Computed values

crystal  symmetry  case  functional  calculated HOMO-LUMO energy gap ΔE$_{HL}$ [eV]
beta-silicon nitride  -  neutral missing N atom (V$_{\mathrm{N}}$) (site 2 of 2), 28-atom host supercell  HSEsol  0.000
Ga3Al3AsSb5  P1  -  DFT (PBE)  0.000
SnGe$_{2}$SeTe$_{2}$  #156  Ge-site Sb (Sb$_{\mathrm{Ge}}$) (3-fold site), 1 out of 8  SCAN  0.000
ordered Sn$_{0.1}$Ge$_{0.6}$Si$_{0.3}$  #8  -  DFT (PBEsol)  0.155